Calculated properties

VN (P-6m2), dissolved Pt, rich limits set by the pure elements or spontaneous vacancies, ignoring other compounds | DFT-r2SCAN (remark: this method missed its lab check; may not be converged with the cell's size; this route is in doubt) | activation energy for N-vacancy-mediated diffusion at equilibrium under V-rich conditions, referenced to the most stable site: 4.61 eV | equilibrium activation energy Q for diffusion via N vacancies in the N-rich limit, measured from its lowest-energy site: 12.74 eV